DFT results

RPBE ΔSCF on r2SCAN+rVV10 geometries predicts that a C atom (bonded to 3 H and N; one of 4 alike) of intact adsorbed SiMe2(NMe2)2 on clean Ta(110) (coverage 0.81 per nm²) (remark: its lab check passed, but had no case like this; at best metastable, as a reacted form is lower) has a C 1s core-level binding energy relative to E_F (calibrated against one experimental peak) of 286.00 eV.
DD-PBE0 on HSE06 geometries predicts that a pair made of an Al-for-Ga substitution and a Mg-for-Ga substitution (AlGa–MgGa) in beta-Ga2O3 (C2/m) (charge 0, spin 1/2, on the Ga site with 6 O at a mean 2.00 Å and the Ga site with 6 O at a mean 2.00 Å, about C1 symmetry, nucleus: O with 2 Ga at 1.81 to 1.82 Å and 1 Mg at 1.97 Å, 2.88 Å from the atom with the most spin) has a ¹⁷O isotropic hyperfine coupling constant of -4.44 MHz, a uniaxial hyperfine constant b of the oxygen-17 nucleus (A∥ = a + 2b) of -4.49 MHz, a ¹⁷O quadrupole coupling constant of 5.49 MHz and a spin density integrated over the atom's Voronoi cell of 0.024 electrons.
optB88-vdW//rev-vdW-DF2 gives the reaction CHCCHCC* → CHCC* + CHC* on Al/Ir-terminated IrAl(110) precovered with 15.6 Al per nm² (1.02 nm² cell) (remark: not checked against measurements; the surface itself rearranges; the products may have a lower form, or attract) a reaction energy with each species adsorbed separately of 0.98 eV.
harmonic transition-state theory on rev-vdW-DF2 gives the reaction CH3CH(CH3)OH* → CH3C(CH3)OH* + H* on Mo(110) precovered with 8.0 Cl per nm² (1.12 nm² cell) (remark: this method missed its lab check on clean surfaces' barriers; the layer rearranges into a higher form than its reference, and a lower one may exist; the barrier may be too low, as DFT didn't follow the whole path; may be too fast, as any rise to the separated fragments isn't counted) a log10 of the rate constant of the forward reaction in s⁻¹ at 200 °C of -0.2, a log10 of the rate constant of the forward reaction in s⁻¹ at 300 °C of 2.2, a log10 of the rate constant of the forward reaction in s⁻¹ at 400 °C of 3.9 and a log10 of the reactive sticking probability at 300 °C, assuming no blocking by the layer of -12.0.